{"compound": "tetragonal ordered PbSnSe0.5S1.5", "space_group": "I4/mmm", "method": "DFT (PBEsol)", "energy of formation [eV per atom]": -0.49}
{"compound": "Zn2Hg2SSe3", "space_group": "P3m1", "system": "on the lattice of Cd2Hg2SSe3", "method": "PET-MAD-S 1.6 (machine-learned potential)", "elastic constant C44 [GPa]": 18.71, "Poisson's ratio (Hill average)": 0.234, "longitudinal speed of sound in a polycrystal [km/s]": 3.150, "transverse speed of sound in a polycrystal [km/s]": 1.857, "elastic Debye temperature [K]": 200.8}
{"compound": "TaRhPtZn", "space_group": "I-4m2", "method": "RPA@r2SCAN", "energy of formation [eV per atom]": -0.64}
{"compound": "orthorhombic NiPtAgCuTi4", "space_group": "Pmm2", "method": "r2SCAN meta-GGA", "energy of formation [eV per atom]": -0.24}
{"compound": "trigonal Al-Co-Ni compound Al3CoNi", "space_group": "P3m1", "system": "lattice parameters set to Al3NiPt values", "method": "DFT (PBEsol)", "density of states within about 0.2 eV of the Fermi level [states/eV per atom]": 0.625, "shear modulus (Hill average) [GPa]": 69.72, "Young's modulus (Hill average) [GPa]": 167.9, "elastic constant C11 [GPa]": 183.6, "elastic constant C12 [GPa]": 55.67, "elastic constant C13 [GPa]": 41.85}
{"compound": "triclinic C8H14O6Te2", "space_group": "P-1", "method": "r2SCAN+D3(BJ)-ATM", "energy of formation [eV per atom]": -0.45}
{"compound": "hexagonal Co-Cu compound CoCu", "space_group": "P-6m2", "system": "at p = 2 GPa", "method": "WC", "net moment [μB per atom]": 0.77}
{"compound": "monoclinic Al3Te2Se2", "space_group": "C2/m", "system": "+0.75% isotropic strain within the (100) plane", "method": "r2SCAN meta-GGA", "lattice constant a [Å]": 12.71, "lattice constant b [Å]": 3.883, "lattice constant c [Å]": 6.872, "density [g/cm³]": 4.896, "mean distance to the nearest neighbour [Å]": 2.612, "shortest distance from Al to its first shell of neighbours [Å]": 2.538}
{"compound": "monoclinic TaTi2S2Se4", "space_group": "Cm", "system": "under biaxial strain of -1.5% in the (001) plane, other dimensions fixed", "method": "r2SCAN+rVV10+SOC", "density of states within about 0.2 eV of the Fermi level [states/eV per atom]": 0.396}
{"compound": "orthorhombic ordered W0.25Mo0.75S0.5Te1.5", "space_group": "Imm2", "system": "+1.5% isotropic strain within the (010) plane", "method": "MS2", "hole mass (harmonic mean over directions) [m_e]": 1.268}
{"compound": "trigonal Co-Au-Sn-In compound CoAu2SnIn", "space_group": "P3m1", "method": "vdW-DF", "density of states within about 0.2 eV of the Fermi level [states/eV per atom]": 0.691, "spin polarisation near the Fermi level [%]": -48.77, "largest spin moment on one atom [μB]": 0.889}
{"compound": "tetragonal KMnF3", "space_group": "I4/mcm", "system": "+1.5% uniaxial strain parallel to [001]", "method": "PBEsol+DMFT", "remark": "not the ground state", "largest lasting moment of a d shell in the paramagnet [μB]": 4.912, "largest instantaneous moment of a d shell [μB]": 4.921}
{"compound": "trigonal Cu-Ag-Sn compound Cu4Ag3Sn3", "space_group": "P3m1", "method": "MACE-MPA-0 (machine-learned potential)", "remark": "without LO-TO splitting", "top optical phonon [cm⁻¹]": 201}
{"compound": "orthorhombic GaNbO4 (gallium niobium oxide)", "space_group": "Pnc2", "method": "r2SCAN meta-GGA", "remark": "doubtful", "mean electron mass [electron masses]": 2.74}
{"compound": "trigonal Ba2NiZn3Si2 (barium nickel zinc silicide)", "space_group": "P3m1", "method": "MACE-MPA-0 (machine-learned potential)", "elastic constant C44 [GPa]": 21.13, "Poisson's ratio (Hill average)": 0.280, "longitudinal speed of sound in a polycrystal [km/s]": 4.003, "transverse speed of sound in a polycrystal [km/s]": 2.212, "elastic Debye temperature [K]": 257.1}
{"compound": "monoclinic Rb2PbCd2Se4 (rubidium lead cadmium selenide)", "space_group": "C2/m", "method": "DFT (PBEsol)", "onset of strong absorption (10 per μm) [eV]": 2.417, "reflectance at 589 nm [%]": 28.86, "refractive index at 589 nm": 3.307, "extinction coefficient at 589 nm": 0.210, "refractive index at 193 nm": 1.522, "extinction coefficient at 193 nm": 1.913}
{"compound": "orthorhombic Ag2ZnGeS2Se2", "space_group": "Fmm2", "method": "SevenNet-l3i5 (machine-learned potential)", "remark": "without LO-TO splitting", "top optical phonon [cm⁻¹]": 310}
{"compound": "tetragonal Ti-Mo-Al compound Ti3MoAl2", "space_group": "P4/mmm", "system": "at p = 2 GPa", "method": "DFT (PBEsol)", "volume [Å³ per atom]": 15.5}
{"compound": "tetragonal ordered MgTiIrIn0.5Al0.5", "space_group": "P-4m2", "system": "under biaxial strain of +1% in the (001) plane, other dimensions fixed", "method": "HSEsol", "onset of strong absorption (10 per μm) [eV]": 1.845, "reflectance at 589 nm [%]": 54.40, "refractive index at 589 nm": 6.206, "extinction coefficient at 589 nm": 1.585, "refractive index at 193 nm": 1.510, "extinction coefficient at 193 nm": 2.523}
{"compound": "tetragonal SrPbMo2O8 (strontium lead molybdenum oxide)", "space_group": "I-4", "system": "uniaxial [001] strain of +1.6%, laterally clamped", "method": "HSE06 hybrid DFT", "computed smallest direct gap [eV]": 4.781, "energy relative to the unstrained cell [meV/atom]": 0.835, "uniaxial stress, positive in tension [GPa]": 1.485}
{"compound": "orthorhombic Cs2PdF3Br", "space_group": "Amm2", "system": "-0.75% isotropic strain within the (001) plane", "method": "SevenNet-0+D3(BJ) (machine-learned potential)", "volume [Å³ per atom]": 26.6}
{"compound": "hexagonal Pt-Hg compound PtHg5", "space_group": "P-62m", "method": "HSE06 hybrid DFT", "computed band gap [eV]": 0.00}
{"compound": "Sc4CPb2", "space_group": "I4/mmm", "method": "PET-OMat-S (machine-learned potential)", "bulk modulus [GPa]": 74}
{"compound": "tetragonal MnC4N6", "space_group": "P4_2/mnm", "method": "DFT (PBEsol)", "remark": "not the ground state", "bulk modulus [GPa]": 31}